Simulation summary

We ran r²SCAN on LaPO₄ (P2₁/c) and found that its me*[010] is 26 m_e and its effective electron mass at 7° to the a direction is 30 m_e.

When Cd₂K₂Te₂Se (C2/m) is calculated with r2SCAN+rVV10, the V/N is 33.9 Å3/atom.

When AlFe₂Ge (Fm3̄m) is calculated with r²SCAN, the Fermi-level density of states is 0.56 per eV per atom.

When CsEuMnO3 (Cmcm) is calculated with r2SCAN+U, the Mn 3d PDOS per atom integrated over occupied states is 5.2, the centre of gravity of the occupied Mn 3d states with respect to the top of the valence band is -3.34 eV, the O 2p PDOS per atom integrated over occupied states is 5.0 and the centre of gravity of the occupied O 2p states with respect to the top of the valence band is -3.13 eV.

When ruthenium-99 Mössbauer spectra of Ru₃ZrSc₂ (P3̄m1) is calculated with r²SCAN, the average Mössbauer isomer shift (IS) referenced to ruthenium metal is -0.10 mm/s.

When Ga₁₁CuLa (C2/m) is calculated with r²SCAN, the Fermi-level density of states is 0.39 per eV per atom.

We ran r²SCAN on Ac6MoO12 (R-3) and found that its energy above the hull (EAH) is 31 meV atom⁻¹, its cohesive energy is 6.57 eV/atom, its crystallographic density Dx is 8.20 g/cm^3 and its E_form (SOC) is -3.362 eV/atom.

When C₁₈H₂₈CoN₆O₁₂ (P1̄) is calculated with r2SCAN+rVV10, the nearest-neighbour bond length d(H–O) is 0.97 Å, the nearest-neighbour bond length d(N–H) is 1.06 Å, the nearest-neighbour bond length d(H–C) is 1.09 Å, the nearest-neighbour bond length d(C–O) is 1.24 Å, the nearest-neighbour bond length d(N–C) is 1.33 Å and the nearest-neighbour bond length d(N–Co) is 2.07 Å.

When La3Mg3AuTl2 (P-62m) is calculated with r²SCAN, the plasma energy ħω_p is 2.41 eV, the root-mean-square Fermi velocity is 2.49 ×10⁵ m/s, the ρ·λ is 25.4 ×10⁻¹⁶ Ω m², the lowest Drude plasma frequency is 1.76 eV, the Drude plasma energy (maximum over directions) is 3.35 eV and the ρλ product along the best axis is 15.2 ×10⁻¹⁶ Ω m².

We ran r²SCAN on Pt6Cu5Sn (Cmmm) and found that its R at λ = 450 nm is 55 %, its R at λ = 550 nm is 55 %, its R at λ = 633 nm is 59 % and its R at λ = 650 nm is 59 %.

When AlCuRb₂P₂ (Ibam) is calculated with r2SCAN+rVV10, the electron effective mass along the c axis is 0.23 m_e, the electron m* (∥ a) is 0.28 m_e and the me*[010] is 1.6 m_e.

We ran r²SCAN on Pd₄Mg (I4/m) and found that its Pd 4d PDOS per atom integrated over occupied states is 9.4 and its occupied Pd 4d band center relative to the Fermi level is -2.42 eV.